DFT results

[GGA-PBEsol] GaB2N2P (space group P3m1, no. 156): formation energy per atom = -0.4 eV per atom
[PET-OMAD-S+D3(BJ) (machine-learned potential)] ordered WS0.25Se1.75 (space group Pm, no. 6), (001) biaxial strain, ε = -1%: cell volume per atom = 18 A^3/atom